DFT results

With hybrid DFT (HSE06), we obtain for a neutral tungsten-on-niobium antisite defect in orthorhombic TiNbWRu (Pmmm) (32-atom supercell) an electronic DOS in a window of about ±0.4 eV centered on the Fermi energy of 0.471 states/eV per atom.